Computed values

CdZnO2 [Cmmm] / DFT-r2SCAN / lattice constant a 7.892 Å / lattice constant b 8.715 Å / lattice constant c 3.382 Å
Mg2VO4 [Fd-3m], Cl substituting for O, 12.5% Cl / DFT-r2SCAN (remark: doubtful: the run may have ended in a false, metastable or unconverged electronic or spin state) / density of states within about 0.4 eV of the Fermi level 0.340 states/eV per atom / largest spin moment on one atom 1.430 μB
alpha-NiS, (10-10) slab, 5.9 Å film / DFT-PBEsol / surface energy 0.53 J/m²
Cs4TlCl5 [I4] / DFT-PBEsol (remark: doubtful) / mean electron effective mass 0.85 electron masses
MnIr2Al4, (0001) thin film, about 13 Å thick (on the ordered crystal's own axes), with In for the outermost Al / r2SCAN+SOC / work function 4.00 eV
B4PAs2Sb [Pmm2], sulfur-for-phosphorus substitution, 1 in 8 / DFT-r2SCAN / lattice constant a 3.431 Å / lattice constant b 3.423 Å / lattice constant c 9.666 Å / mean distance from the doped site to its 4 nearest neighbours 2.075 Å / change in volume per atom 0.109 %
Nb2GaC MAX phase, manganese-for-niobium substitution, 1 in 16 / DFT-PBEsol / lattice constant a 3.110 Å / lattice constant c 13.36 Å / mean distance from the doped site to its 3 nearest neighbours 2.036 Å / change in volume per atom -1.367 %
SrNbO3 [R-3c], (11-20) slab, 5.7 Å film / DFT-HSE06 / computed band gap 0.00 eV
Co2PtRh12 [I4/m] / HSE12s / computed band gap 0.00 eV
SnGe7C2 [I-4m2], neutral carbon-on-germanium antisite defect (site 4 of 4), 50-atom cell / DFT-HSE06 / density of states within about 0.4 eV of the Fermi level 0.166 states/eV per atom
GaAl3N2P2 [P3m1] / HISS / mean electron effective mass 0.22 electron masses
TaRhCo4 [F-43m], Hf substituting for Ta, 1 in 4 / optB86b-vdW / density of states within about 0.4 eV of the Fermi level 1.377 states/eV per atom / spin polarisation near the Fermi level -56.32 % / net spin moment of the cell 22.85 μB / largest spin moment on one atom 1.390 μB